DFT results

Within LDA, Ir3Zn7(100) (C2/m) (13.3 Å film) is found to have a density of states within about 0.2 eV of the Fermi level of 0.328 states/eV per atom.

Within MACE-MPA-0 (machine-learned potential), LaYSc2O6(110) (Pmn2_1) (9.3 Å film) is found to have a surface energy of 1.7 J/m2.

Within HSE06, AuAsO4 (I-4) is found to have a calculated band gap of 3.7 eV.

The (010) surface of Mg3S2Se (Cc) (12.2 Å film) was studied in PBEsol, where its electron affinity equals 3.4 eV.

Within PBEsol, LaAu2GaSn(100) (P4/nmm) (6.8 Å film) is found to have a surface energy of 1.1 J/m2.

Within r2SCAN+D4, a sheet of SbS2 (C2/m) (2 layers) is found to have an ionization energy of 5.0 eV.

Within LDA, Hf2ZrSn2S10 (Cm) (remark: doubtful: the gap is so narrow that the bands may be inverted) is found to have a mean electron mass of 0.52 m_e.

Cu2SnP2(11-20) (P-3m1) (5.7 Å film) was studied in optPBE-vdW, where its work function equals 4.7 eV.